Compound; Space group; Case; Method; Result
Cs2CaI4; I4/mmm; Se substituting for I (2-fold site), 1 in 20; optB88-vdW; "net spin moment of the cell 1 μB; largest spin moment on one atom 0.889 μB"
FrNa2P; Pmmn; C substituting for P, 1 in 8; r²SCAN; "lattice constant a 4.947 Å; lattice constant b 7.025 Å; lattice constant c 7.458 Å; mean distance from the doped site to its 6 nearest neighbours 2.730 Å; change in volume per atom -1.202 %"